A neutral Cu interstitial in BaSr2CrF8 (P-1) (36-atom cell) was studied in HISS, where its calculated largest eigenvalue gap in the neighborhood of the Fermi level equals 2.948 eV, its calculated ε(lowest unoccupied) − ε(highest occupied) equals 2.948 eV, its total spin moment per cell equals 11 Bohr magnetons and its largest local spin magnetic moment μ_spin equals 3.293 Bohr magnetons.
A neutral Sc-on-Co antisite in ScCo4Al8 (I4/mmm) (26-atom cell) was studied in LDA, where its near-Fermi-level density of states (DOS, window half-width ≈ 0.4 eV) equals 0.568 states/eV per atom.
Neutral sulfur on the tantalum site (site 1 of 2) in Ta₂MoVS₈ (Pmm2, #25) (24-atom cell, chemical potentials of the pure elements) was studied in r²SCAN+D3(BJ), where its E_f equals 6.06 eV.
The (001) surface of Y2SiS (I41/amd) (11.3 Å film) was studied in MS-PBEl (remark: doubtful: it includes the strain energy of another functional's geometry), where its E_surf equals 0.67 J/m^2.
Within PBEsol, CaNi₄AsP₂ (P4/mmm, #123) is found to have a near-Fermi-level density of states (DOS, window half-width ≈ 0.4 eV) of 0.635 states/eV per atom.
Ta₃As (I4̄, #82) was studied in r²SCAN+SOC (remark: doubtful: it includes the strain energy of another functional's geometry), where its formation energy equals -0.40 eV per atom.
Arsenic substituting for germanium in Ca₃ZnAl₃Ge₂ (P31m, #157) (substitution level 1/6) was studied in r2SCAN, where its near-Fermi-level density of states (DOS, window half-width ≈ 0.4 eV) equals 0.306 states/eV per atom.
a (100)-oriented ZrAu₃ surface (Pmmn, #59) (12.0 Å thick film) was studied in PBEsol, where its work function Φ equals 4.71 eV.
TaS2 (R-3m) was studied in rVV10, where its near-Fermi-level density of states (DOS, window half-width ≈ 0.4 eV) equals 0.491 states/eV per atom.
MnFe₇B₈ (Cm, #8) was studied in r2SCAN (remark: doubtful: it includes the strain energy of another functional's geometry), where its formation energy equals -0.25 eV per atom.
Within LDA, Ga₉TeSe₅S₃ (P31m, #157) (dopant pair: middle) (remark: doubtful: it includes the strain energy of another functional's geometry) is found to have a pair association energy (negative favors association) of 0.002 eV.
NiAgCu2Al6 (Cm) was studied in LDA (remark: doubtful: it includes the strain energy of another functional's geometry), where its formation energy equals -0.26 eV per atom.
A neutral missing iridium atom in Hf₂TaIr (P4/mmm, #123) (32-atom cell, chemical potentials of the pure elements) was studied in rev-vdW-DF2 (remark: doubtful: it includes the strain energy of another functional's geometry), where its E_f equals 2.38 eV.
Pd₃Tl₂Se₂ (R3̄m, #166) was studied in rMS-RPBEl, where its near-Fermi-level density of states (DOS, window half-width ≈ 0.4 eV) equals 0.518 states/eV per atom.
Within rev-vdW-DF2, a neutral Pb vacancy (next to 5 Se and 1 Te) in Pb3SnSe3Te (Amm2) (32-atom cell, from the pure elements) (remark: doubtful: it includes the strain energy of another functional's geometry) is found to have an E_f of 2.04 eV.
MnPtTe₄ (P2/m, #10) was studied in WC, where its total magnetic moment per atom equals 0.45 μ_B/atom.
Within r²SCAN+D3(BJ)-ATM, a neutral lithium interstitial defect in TeAsI (C2/m, #12) (36-atom cell, chemical potentials of the pure elements) (remark: doubtful: it includes the strain energy of another functional's geometry) is found to have an E_f of -1.31 eV.
Within OFR2, barium substituting for strontium in SrIrRh₂Ga₄ (R3̄m, #166) (substitution level 1/4) is found to have a near-Fermi-level density of states (DOS, window half-width ≈ 0.4 eV) of 0.406 states/eV per atom.
a (100)-oriented B₅As₃Sb₂ surface (C2, #5) (7.8 Å thick film) was studied in TM (remark: doubtful: it includes the strain energy of another functional's geometry), where its E_surf equals 1.60 J/m^2.
Within r2SCAN, the (010) surface of La3Pd2Sn4 (C2/m) (7.0 Å film) is found to have a ⟨dNN⟩ of 2.838 Å, a film thickness (nucleus to nucleus) of 5.035 Å and a min. internuclear distance of 2.640 Å.
Within PET-OMat-S (machine-learned potential), HfZr₃TiN₅ (I4mm, #107) is found to have a shear modulus (VRH average) of 133.4 GPa, a Young's modulus (Voigt–Reuss–Hill average) of 337.9 GPa, an elastic stiffness c11 of 415.9 GPa, an elastic stiffness c12 of 196.1 GPa, an elastic stiffness c13 of 118.4 GPa and an elastic stiffness c33 of 475.5 GPa.
Hf₃TiPd₂ (P4mm, #99) was studied in r2SCAN, where its formation energy equals -0.49 eV per atom.
Within MACE-MPA-0 (machine-learned potential), a neutral missing thallium atom in cubic perovskite TlMnCl₃ (Pm3̄m, #221) (30-atom cell, chemical potentials of the pure elements) (remark: doubtful) is found to have an E_f of 1.23 eV.
CoInSn (P4/mbm) was studied in optB88-vdW, where its near-Fermi-level density of states (DOS, window half-width ≈ 0.4 eV) equals 0.685 states/eV per atom.
CaCu₂Si (R3̄m, #166) was studied in PBEsol, where its near-Fermi-level density of states (DOS, window half-width ≈ 0.2 eV) equals 0.341 states/eV per atom and its mean magnitude of the group velocity on the Fermi surface equals 6.871 10⁵ m/s.
Within HSEsol, the neutral magnesium self-interstitial in BaMgAg (I4/mmm, #139) (30-atom simulation cell) is found to have a near-Fermi-level density of states (DOS, window half-width ≈ 0.4 eV) of 0.650 states/eV per atom.
An ultrathin sheet of Sr₂SnI₆ (C2/m, #12) (number of layers: 2) was studied in r²SCAN+D3(BJ), where its conduction-band effective mass equals 0.51 m0.
Within r2SCAN, a neutral missing silicon atom (site 1 of 2) in NbWSi₂C₄ (P3m1, #156) (32-atom cell, chemical potentials of the pure elements) is found to have an E_f of 6.03 eV.
Within HSE06, a neutral hydrogen interstitial defect in La₂NiPtO₆ (C2/m, #12) (30-atom simulation cell) (remark: not the ground state) is found to have a calculated largest eigenvalue gap in the neighborhood of the Fermi level of 2.068 eV, a calculated ε(lowest unoccupied) − ε(highest occupied) of 2.068 eV, a total spin moment per cell of 5 Bohr magnetons and a largest local spin magnetic moment μ_spin of 1.709 Bohr magnetons.
Au5Ag2Cu (C2/m) was studied in r²SCAN+SOC, where its near-Fermi-level density of states (DOS, window half-width ≈ 0.4 eV) equals 0.288 states/eV per atom.
Zinc substituting for aluminum (site 1 of 2) in Ga₃Al₂BAs₆ (P1, #1) (substitution level 1/4) was studied in r²SCAN+D3(BJ)+SOC (remark: doubtful: it includes the strain energy of another functional's geometry), where its substitutional energy equals 1.12 eV.
Within MS0, La₃AlO (Pm3̄m, #221) is found to have a cell volume per atom of 25.2 Å^3/atom.